DFT results

Formula	Theory	Shortest d(Hf–W) [angstrom]
Hf in place of one W atom 1.2 Å below the Si-terminated tetragonal WSi2(112) surface	rev-vdW-DF2	3.35